DFT results

| formula | functional | remark | result |
|---|---|---|---|
| cubic KCl(100)/tetragonal AcOCl(001) interface | r²SCAN+rVV10 | - | work of separation 0.379 J/m²; shortest distance across 2.93 Å; interface dipole -1.34 eV |
| rock-salt NaI(110)/half-Heusler TmNiSb(110) interface, fit 2 | r²SCAN+rVV10 | - | work of separation 1.17 J/m²; shortest distance across 2.78 Å; interface dipole -1.08 eV |
| P3221 SiO2(01-11) on P2/c MgWO4(010) | r²SCAN+rVV10 | - | work of separation 0.649 J/m²; shortest distance across 1.66 Å; interface dipole 0.482 eV |
| cubic NaCl(100)/tetragonal InPS4(100) interface | r²SCAN+rVV10 | - | work of separation 0.117 J/m²; shortest distance across 3.19 Å; interface dipole 0.0957 eV |
| orthorhombic TiSi(001)/c-BN(110) interface | r²SCAN+rVV10 | this method failed a lab check: work of separation | work of separation 1.53 J/m² |
| cubic CdF2(111)/chalcopyrite MgGeP2(110) interface | r²SCAN+rVV10 | - | work of separation 1.06 J/m²; shortest distance across 1.89 Å; interface dipole -0.498 eV |
| cubic NaF(100)/cubic Sc2O3(100) interface | r²SCAN+rVV10 | - | work of separation 1.04 J/m²; shortest distance across 2.00 Å; interface dipole -0.348 eV |
| Pt(001) on Ca-ended CaZrO3(010) (orthorhombic perovskite structure) | r²SCAN+rVV10 | this method failed a lab check: a work of adhesion's change between two substrates | work of separation 1.66 J/m²; work of adhesion (at most twice the metal's surface energy) 1.66 J/m²; contact angle 110 degrees |
| 1T'-MoTe2(001)/hexagonal Tm(0001) interface | r²SCAN+rVV10 | - | work of separation 2.32 J/m²; shortest distance across 2.95 Å; contact potential 1.41 eV |
| orthorhombic Pt2Ge3(100)/tetragonal ZrO2(101) interface | r²SCAN+rVV10 | this method failed a lab check: work of separation | work of separation 1.12 J/m² |
| cubic NaCl(110)/monoclinic AlGa3N4(010) [wurtzite (11-20)] interface | r²SCAN+rVV10 | - | work of separation 0.688 J/m²; shortest distance across 2.26 Å; interface dipole -1.72 eV |
| cubic ZrN(100)/orthorhombic V3B4(110) interface | r²SCAN+rVV10 | - | work of separation 2.61 J/m²; shortest distance across 1.60 Å; contact potential -2.70 eV |
| TiO2(101) (P42/mnm)/orthorhombic CrSBr(001) interface | r²SCAN+rVV10 | - | work of separation 0.330 J/m²; shortest distance across 3.11 Å; interface dipole 0.718 eV |
| cubic KCl(100)/tetragonal SrS2(001) interface | r²SCAN+rVV10 | - | work of separation 0.230 J/m²; shortest distance across 3.25 Å; interface dipole -0.301 eV |
| P-3m1 MgBr2(0001) on P-3c1 Mg4Nb2O9(0001) | r²SCAN+rVV10 | - | work of separation 0.319 J/m²; shortest distance across 2.87 Å; interface dipole -0.0259 eV |
| tetragonal NbPd3(112)/tetragonal SnO2(101) interface | r²SCAN+rVV10 | this method failed a lab check: work of separation | work of separation 2.80 J/m² |
| Fddd Ag2SO4(011) on Fd-3m Ge(110) | r²SCAN+rVV10 | - | work of separation 1.16 J/m²; shortest distance across 1.93 Å; interface dipole 0.0786 eV |
| Fm-3m CaSe(100) on Fm-3m SrS(100) | r²SCAN+rVV10 | - | work of separation 1.13 J/m²; shortest distance across 2.91 Å; interface dipole 0.771 eV |
| monoclinic Pd5B2(100)/cubic ScS(100) interface | r²SCAN+rVV10 | - | work of separation 2.39 J/m²; shortest distance across 2.40 Å; contact potential 1.70 eV |
| Pnma CaZrO3(010) on F-43m GaP(110) | r²SCAN+rVV10 | - | work of separation 1.14 J/m²; shortest distance across 1.98 Å; interface dipole -1.79 eV |
| hexagonal MoC(10-10)/trirutile ZnSb2O6(100) interface | r²SCAN+rVV10 | this method failed a lab check: work of separation | work of separation 2.14 J/m² |
| monoclinic BiVO4(010)/cubic Lu2O3(100) interface | r²SCAN+rVV10 | - | work of separation 1.49 J/m²; shortest distance across 2.07 Å; interface dipole -0.00835 eV |
| NiAl(110) on top of TiO2-terminated BaTiO3(001) (cubic perovskite structure) | r²SCAN+rVV10 | this method failed a lab check: a work of adhesion's change between two substrates | work of separation 1.54 J/m²; work of adhesion (at most twice the metal's surface energy) 1.54 J/m²; contact angle 103 degrees |
| Fm-3m Au(100) on Pm-3m SrTiO3(100) | r²SCAN+rVV10 | this method failed a lab check: work of separation | work of separation 0.854 J/m² |